{"compound": "Fe11Si5", "space_group": "Pm-3m", "system": "vanadium incorporated on the Si sublattice (site 1 of 3), 10% V", "method": "DFT-PBEsol", "unit-cell edge length a [Å]": 5.515, "mean dopant–neighbour distance over the 8 closest atoms [Å]": 2.392, "volumetric strain based on volume per atom [%]": 0.717}
{"compound": "Fe5CoGe6", "space_group": "P2/m", "system": "point defect Si_Ge (next to 2 Co and 4 Fe), 1 in 12", "method": "BEEF-vdW", "mean density of states in a window of roughly ±0.4 eV centred on EF [states/eV per atom]": 0.757, "degree of spin polarisation around EF [%]": -41.20, "total spin magnetic moment of the cell [μ_B]": 13.04, "highest spin magnetic moment among all atomic sites [μ_B]": 1.621}
{"compound": "NiAg2Al5(11-20)", "space_group": "R3m", "system": "4.3 Å film", "method": "DFT-r2SCAN", "theoretical bandgap energy [eV]": 0.00}
{"compound": "Ba2IrBiN", "space_group": "P4/mmm", "method": "optPBE-vdW", "mean density of states in a window of roughly ±0.4 eV centred on EF [states/eV per atom]": 0.424}
{"compound": "RuPd2NiGe2", "space_group": "P42/nmc", "method": "DFT-PBEsol", "mean density of states in a window of roughly ±0.4 eV centred on EF [states/eV per atom]": 0.780}
{"compound": "MgCuS2(11-20)", "space_group": "P3m1", "system": "3.8 Å film", "method": "DFT-r2SCAN", "work function φ [eV]": 5.64}
{"compound": "Os7Ru2As6", "space_group": "R3", "method": "DFT-HSE06", "theoretical bandgap energy [eV]": 0.00}
{"compound": "SrNi2Si2N", "space_group": "I4/mmm", "method": "DFT-PBEsol", "second-order elastic constant C33 [GPa]": 300.0, "second-order elastic constant C44 [GPa]": 66.21, "Poisson's ratio (Voigt–Reuss–Hill average)": 0.311, "polycrystalline longitudinal sound velocity [km/s]": 6.340, "polycrystalline shear wave velocity [km/s]": 3.322, "θD^el [K]": 456.3}
{"compound": "ordered Mg3In0.5Al0.5", "space_group": "P4/mmm", "system": "neutral point defect V_In, 32-atom cell, from the pure elements", "method": "DFT-HSE06", "remark": "doubtful: it includes the strain energy of another functional's geometry", "formation enthalpy [eV]": 1.17}
{"compound": "Sr2MgIr4Ge3", "space_group": "P-4m2", "system": "neutral Ir vacancy (site 1 of 3), 30-atom cell", "method": "DFT-PBEsol", "mean density of states in a window of roughly ±0.4 eV centred on EF [states/eV per atom]": 0.439}
{"compound": "SrCu3O4", "space_group": "Pm-3n", "system": "neutral point defect V_Cu, 32-atom cell, from the pure elements", "method": "SevenNet-0 (machine-learned potential)", "formation enthalpy [eV]": 0.58}
{"compound": "GaAlSSe2", "space_group": "Cc", "method": "DFT-HSE06", "unit-cell edge length a [Å]": 6.624, "lattice parameter b [Å]": 11.69, "lattice constant c [Å]": 6.673}
{"compound": "Ta3Nb4", "space_group": "I4/mmm", "method": "DFT-r2SCAN", "E_f [eV/atom]": 0.00}
{"compound": "Ba6Mg7", "space_group": "R-3m", "system": "point defect Pb_Mg (3-fold site), 1 in 14", "method": "DFT-r2SCAN", "substitution energy [eV]": -1.24}
{"compound": "MnCr2WO8(010)", "space_group": "Cmmm", "system": "9.6 Å film", "method": "DFT-r2SCAN", "remark": "not the ground state", "mean density of states in a window of roughly ±0.2 eV centred on EF [states/eV per atom]": 0.145, "degree of spin polarisation around EF [%]": 100, "highest spin magnetic moment among all atomic sites [μ_B]": 3.095}
{"compound": "ScNi2Cu4", "space_group": "I4/mmm", "system": "(101) surface, 3.7 Å film", "method": "DFT-HSE06", "mean density of states in a window of roughly ±0.2 eV centred on EF [states/eV per atom]": 0.303}
{"compound": "ordered In0.5Al0.5P(110)", "space_group": "I-42d", "system": "8.0 Å film", "method": "vdW-DF-cx", "conduction band minimum below the vacuum level [eV]": 4.12}
{"compound": "LaAlGe", "space_group": "P-6m2", "system": "neutral C interstitial, 24-atom cell", "method": "DFT-r2SCAN", "mean density of states in a window of roughly ±0.4 eV centred on EF [states/eV per atom]": 0.296}
{"compound": "LaAgCdP2", "space_group": "P3m1", "system": "Mg substituting for Ag, 1 in 9", "method": "WC", "theoretical largest energy gap near the Fermi level [eV]": 0.588, "theoretical energy gap between occupied and unoccupied states [eV]": 0.000}
{"compound": "MgCu2In", "space_group": "P63/mmc", "system": "Ag substituting for Cu, 1 in 12", "method": "DFT-r2SCAN", "mean density of states in a window of roughly ±0.4 eV centred on EF [states/eV per atom]": 0.268}
{"compound": "Ca2Pt4Al3Si", "space_group": "P-4m2", "method": "r2SCAN+D3(BJ)-ATM", "mean density of states in a window of roughly ±0.4 eV centred on EF [states/eV per atom]": 0.446}
{"compound": "TiCu6Al", "space_group": "Pmm2", "system": "point defect Si_Al, 1 in 4", "method": "DFT-r2SCAN", "mean density of states in a window of roughly ±0.4 eV centred on EF [states/eV per atom]": 0.435}
{"compound": "Cd2GeAs4", "space_group": "Pnma", "system": "point defect Au_Cd, 1 in 8", "method": "r2SCAN+rVV10", "remark": "doubtful: it includes the strain energy of another functional's geometry", "substitution energy [eV]": 0.71}
{"compound": "GeSi11", "space_group": "P31m", "system": "neutral Li interstitial, 36-atom cell", "method": "DFT (LDA)", "theoretical largest energy gap near the Fermi level [eV]": 0.294, "theoretical energy gap between occupied and unoccupied states [eV]": 0.000}